Q: What does DFT-r2SCAN give for a Tl4Al3Ge3O12F(1 1 0) slab (P-43n)?
A: The specific surface energy is 1.03 J m⁻².

Q: What does DFT-r2SCAN give for ScCo4Cd (F-43m)?
A: The magnetic moment per atom is 1.00 μ_B/atom.

Task: estimate the r2SCAN+rVV10 result for K5Au(CN)4 (R3m).
Answer: magnetic moment per atom 0.00 μ_B/atom

Q: What does DFT-HSE06 give for BaGe2As2 (P42mc)?
A: The theoretical direct band gap is 0.91 eV, the D_calc is 5.35 g/cm^3 and the energy relative to competing phases is -19 meV atom⁻¹.
Experiment gives BaGe2As2 (P42mc) a density of 5.37 g/cm³ (single crystal, measured density).

Task: estimate the r2SCAN with the gap of HSE06, with independent particles result for TlLaSn3Se5 (R3m) (gap: HSE06, wavelength: 450, period: 123, width: 37, height: 185).
Answer: film refractive index at 450 nm 4.28 and 450 nm k value of the film 2.06

Task: estimate the DFT-r2SCAN result for a CsAuSi2Br6(1 0 0) slab (Pa-3).
Answer: specific surface energy 0.06 J m⁻²

Q: What does HSE06+D3 give for K4ZnBi2 (R-3m)?
A: The formation energy is -0.39 eV atom⁻¹.

Task: estimate the r2SCAN+rVV10 with independent particles and HSE06's gap result for LiVWS4 (Pmma).
Answer: spread in the absorption edge across light polarizations 0.68 eV, electronic contribution to the relative permittivity at the independent-particle level 11.88 and absorption coefficient at 589 nm 16.26 per μm

Task: estimate the DFT-r2SCAN result for NdYO3 (Pnma).
Answer: formation energy -3.71 eV atom⁻¹

Task: estimate the DFT-HSE06 result for Ag2NOF7 (P21).
Answer: theoretical direct band gap 2.94 eV

Task: estimate the Boltzmann equation in PET-MAD, on a structure that the potential relaxed and DFT didn't result for Cu2S (P21/c) (temperature: 300).
Answer: avg. phonon linewidth/frequency (300 K, BTE, ML potential) 8.72 %

Task: estimate the DFT-r2SCAN result for IrTa3O9 (P6322).
Answer: mean atomic volume 12.7 Å^3/atom

Q: What does phonons at Γ and the response to a field (r2SCAN+rVV10) give for BiScTe3 (Pnma) (temperature: 600, bands: hse06, carriers: holes, doping: 19)?
A: The relative permittivity ε_r (static, AMSET input) is 28.0 and the effective polar phonon frequency in energy units is 14 meV.

Q: What does r2SCAN+rVV10 give for Al2VSe2S2 (P-3m1)?
A: The modulus of rigidity (G) is 23 GPa and the Young's modulus (Y) is 58 GPa.

Q: What does DFT-r2SCAN give for CuNb3O8 (P-1)?
A: The modulus of rigidity (G) is 47 GPa and the Young's modulus (Y) is 128 GPa.

Q: What does DFT-r2SCAN give for Cu5CoGa2S8 (I-4m2)?
A: The magnetic moment per atom is 0.00 μ_B/atom.